Calculated properties

compound & symmetry & case & theory & calculated band gap [eV] \\
\hline
trigonal Y$_{2}$HfAs$_{3}$ & No. 164 & in the Y$_{2}$HfP$_{3}$ lattice & HSE06 & 0.0 \\